First-principles data

## zinc blende Zn₀.₆₇Mg₀.₃₃O doped with Si on 4.17% of cation sites, charge-compensated by cation vacancies on 4.17% of cation sites, stress-free, Zn₂₈Mg₁₆Si₂O₄₈ SQS supercell, one configuration
r2SCAN meta-GGA results
remark: not checked against measurements
unit-cell parameter a: 4.551 Å

## zinc blende GaN:P with P on 4.17% of anion sites, supercell of Ga₄₈P₂N₄₆, σij = 0 for all components
DFT-LDA results
remark: not checked against measurements
unit-cell parameter a: 4.495 Å

## calcium- and oxygen-doped cubic rocksalt Al₀.₇₅Sc₀.₂₅N (4.17% of cation sites and 4.17% of anion sites, respectively), stress-free, Al₃₄Sc₁₂Ca₂N₄₆O₂ SQS supercell, one configuration
r²SCAN+rVV10 results
remark: not checked against measurements
unit-cell parameter a: 4.207 Å

## O-doped layered hexagonal AlN, held flat, with O on 6.25% of anion sites and 2.08% of cation sites vacant for compensation, clamped to the wurtzite phase's (0001) plane at -3% biaxial strain, Al47N45O3 cell
r2SCAN meta-GGA results
remark: not checked against measurements
unit-cell parameter a: 3.014 Å
lattice parameter c: 4.610 Å

## Mg,W-codoped polar orthorhombic Hf₀.₅Zr₀.₅O₂ (Pca2₁) with 6.25% Mg and 6.25% W on the cation sites, stress-free, Hf₁₄Zr₁₄Mg₂W₂O₆₄ SQS supercell, one configuration
HSE06 hybrid DFT results
remark: not checked against measurements
unit-cell parameter a: 5.254 Å
b-axis length: 5.022 Å
lattice parameter c: 5.060 Å

## anatase TiO₂ with zinc replacing 1 of the titanium atoms and 1 zinc interstitial in every 16 formula units, most stable configuration found, fully relaxed cell, orthorhombic Pmm2, parent anatase axes with a ≤ b
DFT-LDA results
remark: not checked against measurements; functionals give different space groups
cell parameter a: 3.761 Å
cell length b: 3.792 Å
c: 9.447 Å
unit-cell volume per formula unit (V/Z): 33.68 Å³

## O-doped layered hexagonal Al₀.₇₅Sc₀.₂₅N, held flat, with O on 6.25% of anion sites and 2.08% of cation sites vacant for compensation, lattice-matched in plane to wurtzite (0001), biaxially strained by -3%, one SQS supercell (Al₃₅Sc₁₂N₄₅O₃)
DFT (PBEsol) results
remark: not checked against measurements
unit-cell parameter a: 3.131 Å
lattice parameter c: 4.623 Å

## perovskite BaTiO3 with 6 Y for Ba and 6 Al for Ti in 8 formula units, one quasi-random cell, stress-free, space group Cc, pseudocubic axes a ≤ b ≤ c
DFT (PBEsol) results
remark: not checked against measurements
cell parameter a: 3.756 Å
cell length b: 3.777 Å
c: 3.777 Å
unit-cell volume per formula unit (V/Z): 53.58 Å³

## Pca2₁ HfO₂ with 12.5% La on cation sites and compensating vacancies on 3.12% of O sites, dopants filling adjacent cation planes perpendicular to the b axis in turn, supercell of Hf₂₈La₄O₆₂, σij = 0 for all components
r2SCAN meta-GGA results
remark: not checked against measurements
unit-cell parameter a: 5.290 Å
b-axis length: 5.122 Å
lattice parameter c: 5.138 Å

## Sr-substituted Zn₀.₆₇Mg₀.₃₃O in the rocksalt structure (Sr cation-site fraction 4.17%), stress-free, Zn₃₀Mg₁₆Sr₂O₄₈ SQS supercell, one configuration
DFT-LDA results
remark: not checked against measurements
unit-cell parameter a: 4.238 Å

## Zn/Ti co-substituted AlN in the layered hexagonal phase, kept flat, with cation-site fractions of 8.33% and 8.33%, respectively, lattice-matched in plane to wurtzite (0001), biaxially strained by +3%, one SQS supercell (Al₄₀Zn₄Ti₄N₄₈)
r²SCAN+rVV10 results
remark: not checked against measurements
unit-cell parameter a: 3.232 Å
lattice parameter c: 4.311 Å

## coherent, periodic (111) multilayer of perovskite-phase CaTiO₃ and CaZrO₃, 2/2 period, free-standing, monoclinic Pc, apc ≤ bpc ≤ cpc
r²SCAN+rVV10 results
remark: not checked against measurements
cell parameter a: 3.898 Å
cell length b: 3.912 Å
c: 3.912 Å
unit-cell volume per formula unit (V/Z): 59.63 Å³
average cation–anion–cation bond angle between linked octahedra: 149.2 degrees
largest absolute difference between a cell angle and 90°: 1.6 degrees

## polar orthorhombic (Pca21) HfO2 with Tb on 6.25% of the cation sites and compensating vacancies on 1.56% of the O sites, stress-free, one quasi-random Hf30Tb2O63 cell
r²SCAN+rVV10 results
remark: not checked against measurements
unit-cell parameter a: 5.249 Å
b-axis length: 5.035 Å
lattice parameter c: 5.075 Å

## zb-GaN:Zn,W with Zn on 12.5% and W on 4.17% of cation sites, stress-free, Ga₄₀Zn₆W₂N₄₈ SQS supercell, one configuration
r²SCAN+rVV10 results
remark: not checked against measurements
unit-cell parameter a: 4.518 Å

## Mg₃Pt [P6₃cm]
r2SCAN meta-GGA results
a-axis lattice constant: 7.911 Å
c: 8.315 Å

## cadmium-doped wurtzite ZnO (8.33% of cation sites), (0001) film, equibiaxial strain 0%, one SQS realization, cell contents Zn₄₄Cd₄O₄₈
r2SCAN meta-GGA results
remark: not checked against measurements
unit-cell parameter a: 3.267 Å
lattice parameter c: 5.250 Å